{"formula": "rhombohedral Pd2RuSc4Sn", "sg": "R-3m, no. 166", "xc": "r²SCAN", "electrons per atom (filled shells, Sn 5s)": 1.4, "band centre from the Fermi level (filled shells, Sn 5s) [eV]": -7.90, "electrons per atom (filled shells, Sn 5p)": 3.3, "band centre from the Fermi level (filled shells, Sn 5p) [eV]": -2.85}
{"formula": "trigonal Br6CsLiSn", "sg": "P312, no. 149", "xc": "r²SCAN+rVV10 shifted to the HSE06 gap", "onset of direct absorption at 1 per μm [eV]": 3.22, "calculated onset above band gap [eV]": 0.07, "onset of direct absorption at 10 per μm [eV]": 3.41, "direct absorption at 589 nm [per μm]": 0.00, "efficiency of an ideal solar cell 0.5 μm thick by direct absorption [%]": 2.7}
{"formula": "triclinic AcCuIrO5", "sg": "P-1, no. 2", "xc": "r²SCAN+U", "field gradient Vzz (Cu) [×10²¹ V/m²]": -6.81, "field gradient's asymmetry (Cu)": 0.57, "quadrupole coupling size (Cu) [MHz]": 36.2, "highest NQR line (Cu) [MHz]": 19.1, "field gradient Vzz (Ac) [×10²¹ V/m²]": -21.8, "field gradient's asymmetry (Ac)": 0.97}
{"formula": "cubic Ce6Mg23Sn", "sg": "Fm-3m, no. 225", "xc": "r²SCAN", "formation energy [eV per atom]": -0.13}
{"formula": "FePd6Te", "sg": "P4/mmm", "xc": "r²SCAN", "nearest neighbours (Fe–Pd) [Å]": 2.71, "nearest neighbours (Pd–Pd) [Å]": 2.71, "nearest neighbours (Pd–Te) [Å]": 2.80}
{"formula": "monoclinic Ca8MgSr2", "sg": "C2/m, no. 12", "xc": "r²SCAN", "field gradient Vzz (Sr) [×10²¹ V/m²]": -1.23, "field gradient's asymmetry (Sr)": 0.78, "quadrupole coupling size (Sr) [MHz]": 9.04, "highest NQR line (Sr) [MHz]": 1.43}
{"formula": "orthorhombic B3HfNi", "sg": "Cmcm, no. 63", "xc": "r²SCAN", "mean Bader charge (Hf) [e]": 1.74, "mean Bader charge (Ni) [e]": 0.21, "mean Bader charge (B) [e]": -0.65}
{"formula": "monoclinic barium cobaltite (BaCoO3)", "sg": "C2, no. 5", "xc": "r²SCAN+U shifted to the HSE06 gap", "calculated onset above band gap [eV]": 0.29, "onset of direct absorption at 10 per μm [eV]": 2.44, "direct absorption at 589 nm [per μm]": 0.00, "efficiency of an ideal solar cell 0.5 μm thick by direct absorption [%]": 14.0}
{"formula": "MgBrCl", "sg": "P21/m", "xc": "r²SCAN+rVV10 shifted to the HSE06 gap", "refractive index at long wavelengths": 1.77, "electronic permittivity": 3.15, "refractive index at 589 nm": 1.80, "birefringence at long wavelengths": 0.024, "birefringence at 589 nm": 0.026, "Abbe number": 43}
{"formula": "triclinic Ca3CoO6Rh", "sg": "P-1, no. 2", "xc": "r²SCAN+U", "shear modulus [GPa]": 56.4, "Young's modulus [GPa]": 147, "Poisson ratio": 0.31, "density [g/cm³]": 4.81, "hydrostatic bulk modulus [GPa]": 126, "universal anisotropy index": 0.42}
{"formula": "Ba3SrSn2", "sg": "Ibam", "xc": "r²SCAN shifted to the HSE06 gap", "calculated onset above band gap [eV]": 0.04, "onset of direct absorption at 10 per μm [eV]": 1.37, "direct absorption at 589 nm [per μm]": 65, "efficiency of an ideal solar cell 0.5 μm thick by direct absorption [%]": 8.1}
{"formula": "tetragonal CaGe2IrRu", "sg": "I-4m2, no. 119", "xc": "r²SCAN", "calculated band gap with spin-orbit coupling [eV]": 0.00}
{"formula": "V2Ru3Ir", "sg": "P2/m", "xc": "r²SCAN", "elastic constant (C44) [GPa]": 118, "elastic constant (C55) [GPa]": 121, "elastic constant (C66) [GPa]": 161, "elastic constant (C15) [GPa]": -24.5, "elastic constant (C25) [GPa]": 15.1, "elastic constant (C35) [GPa]": -13.7}
{"formula": "tetragonal CIrY2Zn", "sg": "P4/mmm, no. 123", "xc": "r²SCAN", "unscreened plasma energy of free electrons [eV]": 4.13, "least unscreened plasma energy over polarisations [eV]": 3.89, "lowest plasmon [eV]": 4.94, "width of clear window above plasmon [eV]": 0.00, "plasmonic quality −ε1/ε2 at 633 nm": 0.01, "sunlight absorbed by an opaque piece [%]": 47}
{"formula": "Tl2NbOCl5", "sg": "I4mm", "xc": "r²SCAN+rVV10", "mean Bader basin volume (Tl) [Å³]": 30.1, "mean Bader basin volume (Nb) [Å³]": 10.6, "mean Bader basin volume (O) [Å³]": 18.8, "mean Bader basin volume (Cl) [Å³]": 27.6}
{"formula": "tetragonal Ga7Ir2Sc", "sg": "I4/mmm, no. 139", "xc": "r²SCAN", "states at Fermi level with spin-orbit coupling [per eV per atom]": 0.43}